At the LDA level, Se substituting for Te in Ni5InTe (space group P4/mmm) (1 in 4) shows a DOS within ~0.4 eV of E$_F$ of 0.643 states/eV per atom. According to PBEsol, Ti$_2$CuAl$_3$ (10$\bar{1}$0) (space group P6$_3$/mmc, No. 194) (film 4.4 angstroms in thickness) has a specific surface energy of 1.87 J/m2. At the PBEsol level, Mn substituting for Ca in CaF2 (space group Fm-3m) (1 in 8) shows a ΔE$_{sub}$ of 5.41 eV. According to HSE06+D3(BJ), selenium-site arsenic (site 4 of 4) in Ga$_3$Se$_2$S (space group P3m1, No. 156) (1 of 12 replaced) (remark: doubtful: a missing or small moment may come from starting with too little spin, or none) has a theoretical widest DOS gap near the Fermi level E$_F$ of 1.155 eV and a theoretical HOMO-LUMO energy gap ΔE$_{HL}$ of 0.000 eV.